Computed values

Crystal; Symmetry; Case; Theory; Result
La3ZnN; R-3c; F substituting for N, 1 in 6; SG4; near-Fermi-level density of states (DOS, window half-width ≈ 0.4 eV) 0.755 states/eV per atom
L12 TiAl3; Pm-3m; V substituting for Ti, 1 in 8; optPBE-vdW; near-Fermi-level density of states (DOS, window half-width ≈ 0.4 eV) 0.605 states/eV per atom
Co3Ga4; R-3m; Fe(Co) (11-fold site), sublattice concentration 1/12; LDA; "near-Fermi-level density of states (DOS, window half-width ≈ 0.4 eV) 0.752 states/eV per atom; DOS spin polarization near E_F -3.28 %; net spin magnetization integrated over the cell 0.534 μB; maximum site-projected spin moment 0.389 μB"
Co2AlSi2; P-3m1; -; r2SCAN; near-Fermi-level density of states (DOS, window half-width ≈ 0.4 eV) 0.324 states/eV per atom